Calculated properties

| formula | case | functional | remark | Arrhenius activation energy for molecular desorption (400 °C) [eV] | log10 k$_{des}$ (k$_{des}$ in s⁻¹) for desorption of the intact molecule at 250 °C | log10 k$_{des}$ (k$_{des}$ in s⁻¹) for desorption of the intact molecule at 400 °C | log10 k$_{des}$ (k$_{des}$ in s⁻¹) for desorption of the intact molecule at 550 °C |
|---|---|---|---|---|---|---|---|
| amorphous SiO2 with 4.1 OH per nm² | MoO2Cl2 adsorbed on a full inhibitor layer of acetic acid (bound by AcOH + OH* → C2H3O2* + H2O; 3.4 per nm²), less one molecule per cell,, 1.45 nm² cell | transition-state theory on HSE06-D3(BJ)//r2SCAN+rVV10 | not checked against measurements; one patch of a glass that a learned potential made; the slab has a lower form; with estimated vibrations | 0.86 | 9.3 | 11.2 | 12.3 |